Calculated properties

Compound, Symmetry, Case, Theory, Remark, Result, expt.
intermetallic FeIr₂Rh (100), No. 139, 7.6 Å film, HSE03, doubtful: it includes the strain energy of another functional's geometry, surface energy 2.80 J/m2, -
SrI₂ (strontium iodide), No. 166, "ultrathin sheet, 3 layers", LDA, -, hole mass (harmonic mean over directions) 3.774 m_e, -
PtB (platinum boride), No. 164, "(112̄0)-oriented surface, 6.1 Å film", HSE06, doubtful: it includes the strain energy of another functional's geometry, surface energy 1.91 J/m2, -
Cu₂SnBr₆ (copper tin bromide), No. 148, -, HSE06+D3, -, volume 28.5 Å³/atom, -
Cs₂PbCl₆ (cesium lead chloride), No. 147, "V_{Cl}⁰, 27-atom cell", HSE06, -, theoretical widest gap near the Fermi level 2.916 eV; theoretical gap between filled and empty levels 0.810 eV; net spin moment of the cell 1 μB; largest spin moment on one atom 0.209 μB, -
Cd₃HgZn₄Te₈ (cadmium mercury zinc telluride), No. 160, "Ga_{Zn} (site 2 of 4), 1 in 12", r2SCAN, "doubtful: the moment doesn't fit the electron count, so bands are partly filled on this k-mesh", net spin moment of the cell 0.875 μB; largest spin moment on one atom 0.187 μB, -
Pt₂SeS₃, No. 164, -, N12-SX, -, theoretical band gap 1.19 eV, -
Sn4OF6, P212121, -, BLYP, doubtful: it includes the strain energy of another functional's geometry, formation energy -2.13 eV/atom, -
intermetallic In₃Sn (100), No. 139, 7.0 Å film, HISS, -, work function 4.32 eV, -
SnTiO3, Pm, "Ag substituting for Sn, 1 in 6", LDA, doubtful: it includes the strain energy of another functional's geometry, substitution energy 2.35 eV, -
La10In3Sb3, P-62m, -, r2SCAN, -, lattice constant a 9.547 Å; lattice constant c 6.916 Å, -
rock-salt PbPo (110), -, 7.0 Å film, TASK, -, ionization energy 4.23 eV, -
2H-WTe₂, -, "Sb_{Te}, 1 in 16", rev-vdW-DF2, -, theoretical widest gap near the Fermi level 0.537 eV; theoretical gap between filled and empty levels 0.000 eV, "WTe2 (1T', 6-layer polytype): band gap 0.06 eV (quantum spin Hall monolayer on bilayer graphene/6H-SiC, ARPES)"
wolframite-type MgMoO4, P2/c, "Pb substituting for Mg, 1 in 4", PET-OMAD-S+D3(BJ) (machine-learned potential), -, substitution energy 4.40 eV, -
intermetallic PdNiCu₂ (112̄0), No. 166, 6.5 Å film, HSEsol, -, density of states within about 0.2 eV of the Fermi level 0.228 states/eV per atom; spin polarisation near the Fermi level -7.13 %; largest spin moment on one atom 1.094 μB, -
W3RuIr2, P4/mmm, -, r2SCAN, -, formation energy -0.16 eV/atom, -